1. CGe3HfSi2Ta (Cm, No. 8): PBEsol enthalpy of formation 0.08 eV atom⁻¹
2. Sr2OPo (P4/nmm): r²SCAN enthalpy of formation -2.38 eV atom⁻¹